Calculated properties

Compound, Space group, Theory, Remark, Result
trigonal LiYHfZr, P3m1, PET-OMat-S (machine-learned potential), -, elastic stiffness c44 12.83 GPa; polycrystalline Poisson's ratio ν (Hill average) 0.315
rhombohedral WPBr, R3m, PBE+D3(BJ), -, elastic stiffness c44 37.35 GPa; polycrystalline Poisson's ratio ν (Hill average) 0.204
rhombohedral AlGaO3, R3c, r2SCAN meta-GGA, -, elastic stiffness c44 116.3 GPa; polycrystalline Poisson's ratio ν (Hill average) 0.270; isotropic aggregate VP 8.896 km/s; S-wave velocity of the polycrystalline material 4.992 km/s; elastic-constant Debye temperature TD 794.0 K
rhombohedral MgPbSSe, R3m, PET-MAD-S 1.6 (machine-learned potential), -, elastic stiffness c44 38.68 GPa; polycrystalline Poisson's ratio ν (Hill average) 0.262; isotropic aggregate VP 4.111 km/s; S-wave velocity of the polycrystalline material 2.333 km/s; elastic-constant Debye temperature TD 269.9 K
Mn2Al2PbGe, P4mm, MACE-MPA-0 (machine-learned potential), -, elastic stiffness c44 40.46 GPa; polycrystalline Poisson's ratio ν (Hill average) 0.258
hexagonal WCu5, P6322, PET-OMat-S (machine-learned potential), -, elastic stiffness c44 28.97 GPa; polycrystalline Poisson's ratio ν (Hill average) 0.371; isotropic aggregate VP 4.540 km/s; S-wave velocity of the polycrystalline material 2.056 km/s; elastic-constant Debye temperature TD 295.9 K
Hf2Ta3C5, I4/mmm, MACE-MPA-0 (machine-learned potential), -, elastic stiffness c44 203.2 GPa; polycrystalline Poisson's ratio ν (Hill average) 0.227; isotropic aggregate VP 6.844 km/s; S-wave velocity of the polycrystalline material 4.067 km/s; elastic-constant Debye temperature TD 591.6 K
rhombohedral Hf2CO, R-3m, MACE-MPA-0 (machine-learned potential), -, elastic stiffness c44 92.99 GPa; polycrystalline Poisson's ratio ν (Hill average) 0.280; isotropic aggregate VP 5.240 km/s; S-wave velocity of the polycrystalline material 2.899 km/s; elastic-constant Debye temperature TD 417.8 K
tetragonal ordered Hf0.5Zr0.5Si0.5Ge0.5O4, I-4, MACE-MPA-0 (machine-learned potential), -, elastic stiffness c44 72.29 GPa; ω_max(Γ) of the simulation cell 791.7 cm⁻¹; mixing energy relative to HfZrGe2O8 and HfZrSi2O8 in the I-4 structure 3.327 meV atom⁻¹; polycrystalline Poisson's ratio ν (Hill average) 0.317; isotropic aggregate VP 7.144 km/s; S-wave velocity of the polycrystalline material 3.701 km/s
trigonal In2AlNP2, P3m1, MACE-MPA-0 (machine-learned potential), -, elastic stiffness c44 26.02 GPa; polycrystalline Poisson's ratio ν (Hill average) 0.317; empirically estimated Vickers hardness 5.124 GPa; isotropic aggregate VP 5.350 km/s; S-wave velocity of the polycrystalline material 2.768 km/s; elastic-constant Debye temperature TD 335.5 K
hexagonal ThCoPb, P-62m, PET-OMat-S (machine-learned potential), -, elastic stiffness c44 51.67 GPa; ω_max(Γ) of the simulation cell 192.4 cm⁻¹; polycrystalline Poisson's ratio ν (Hill average) 0.335; isotropic aggregate VP 3.534 km/s; S-wave velocity of the polycrystalline material 1.762 km/s; elastic-constant Debye temperature TD 209.2 K
InGa3TeSe3, P3m1, PBE+D3(BJ), doubtful, elastic stiffness c44 9.31 GPa; polycrystalline Poisson's ratio ν (Hill average) 0.288
tetragonal YSc2InN4, I-4m2, PET-MAD-S 1.6 (machine-learned potential), -, elastic stiffness c44 136.0 GPa
Fe3Co2Ni3, P-4m2, SevenNet-l3i5 (machine-learned potential), -, elastic stiffness c44 136.9 GPa; polycrystalline Poisson's ratio ν (Hill average) 0.319
trigonal ScTiN2, P3m1, PET-OMAD-S (machine-learned potential), -, elastic stiffness c44 186.8 GPa; polycrystalline Poisson's ratio ν (Hill average) 0.201
trigonal InBP2, P3m1, MACE-MPA-0 (machine-learned potential), -, elastic stiffness c44 21.79 GPa; polycrystalline Poisson's ratio ν (Hill average) 0.350; empirically estimated Vickers hardness 3.540 GPa; isotropic aggregate VP 4.886 km/s; S-wave velocity of the polycrystalline material 2.347 km/s; elastic-constant Debye temperature TD 298.1 K